transition-state theory on ωB97M-V//r2SCAN+rVV10 gives (2,4-dimethylpentadienyl)(ethylcyclopentadienyl)ruthenium adsorbed on a full inhibitor layer of (dimethylamino)trimethylsilane (bound by SiMe3(NMe2) + H* → SiC3H9* + C2H7N; 0.7 per nm²) on methylated amorphous SiO2 as a model for SiOCH, with 2.8 Si–CH3 nm⁻² and 1.4 OH nm⁻² (1.45 nm² supercell) (remark: not checked against measurements; one patch of a glass that a learned potential made; the slab may have a lower form; with estimated vibrations) a base-10 logarithm of the rate constant for desorption of the intact molecule in s⁻¹ at 150 °C of 10.7 and a base-10 logarithm of the rate constant for desorption of the intact molecule in s⁻¹ at 250 °C of 12.3.